Computed values

crystal	case	functional	remark	⁶⁷Zn C_Q [MHz]
amorphous InGaZnO$_{4}$ with a low mass density of 4.75 g cm⁻³	Zn atom (bonded to 5 O; 2.75 Å from the defect) at interstitial H (charge +1; as a hydroxyl; nearest metals In at 2.6 Å, In at 2.6 Å, Zn at 2.8 Å, In at 2.8 Å and Zn at 3.0 Å)	LAK on r2SCAN geometries	such values missed their lab check; a learned potential made the glass	-15.0